First-principles data

B5InN6 [P3m1] | PBE+D3(BJ) | average DOS within approximately ±0.4 eV of the Fermi level 0.139 states/eV per atom
ordered Cd0.6Hg0.4Te [I-4m2] | LDA (VWN) | calculated E_gap 0.00 eV